Crystal & System & Method & Remark & Result \\
\hline
amorphous SiO$_2$ with 4.1×10¹⁴ OH/cm² & reaction O-H* + Ru(tmm)(CO)3 → O-Ru(CO)3(tmm·H)* (Ru(tmm)(CO)3 = tricarbonyl(trimethylenemethane)ruthenium) at a full inhibitor layer of butyltrihydroxysilane (bound by Si(nBu)(OH)3 + H* → SiC4H11O2* + H2O; 2.8 per nm²), less one molecule per cell,, surface cell area 1.45 nm², p = 10 Pa & transition-state theory on ωB97M-V//r2SCAN+rVV10 & not checked against measurements; one patch of a glass that a learned potential made; the slab has a lower form; with estimated vibrations & Arrhenius E$_a$ of the reaction from the adsorbed state at 250 °C 0.87 eV; log10 of the rate constant from the adsorbed state in s⁻¹ at 250 °C 3.5; log10 of the reverse rate constant in s⁻¹ at 250 °C 3.2; log10 of the forward turnover frequency in s⁻¹ at 250 °C, neglecting the reverse reaction -4.1 \\
the gas-phase dissociation BBr2I⁺ → BBr2⁺ + I & - & ωB97M-V//ωB97X-D3(BJ) & not checked against measurements & fragmentation energy at 0 K 0.74 eV \\
amorphous multicomponent oxide with In, Ga and Zn cations in a mole ratio of 5:1:3 & In atom (with a share of the trapped electrons; neighbours O at 2.07, 2.22, 2.23, 2.36 and 2.42 Å; nearest metal In at 3.01 Å; 2.06 Å from the defect) at an O vacancy (charge 0; the missing O was bonded to 4 In; nearest metals In at 1.7 Å, In at 1.9 Å, In at 2.1 Å, In at 2.6 Å and Zn at 3.2 Å) & LAK on r2SCAN geometries & such values missed their lab check, which had only other elements; a learned potential made the glass; it may ionize in a larger cell & ¹¹⁵In quadrupole coupling C_Q (eQV_zz/h) -277 MHz; quadrupolar asymmetry 0.83 \\
amorphous Ga-Zn-O with Ga:Zn = 1:2 & Zn atom (neighbours O at 1.88, 1.96 and 1.98 Å; nearest metal Zn at 2.74 Å; 2.07 Å from the defect) at an O vacancy (charge +1; the missing O was bonded to 1 Ga and 2 Zn; nearest metals Ga at 1.8 Å, Zn at 2.1 Å, Zn at 2.3 Å, Zn at 3.2 Å and Ga at 3.4 Å) & LAK on r2SCAN geometries & not checked against measurements; a learned potential made the glass; it may ionize in a larger cell; the isotropic part lacks core polarization; this form is never the stable one in HSE06 & isotropic ⁶⁷Zn hyperfine coupling constant 80.0 MHz; zinc-67 principal hyperfine parameter A of smallest magnitude 74.0 MHz; principal ⁶⁷Zn hyperfine coupling constant of intermediate magnitude 76.0 MHz; ⁶⁷Zn hyperfine coupling A$_{zz}$ (largest-magnitude principal value) 90.0 MHz \\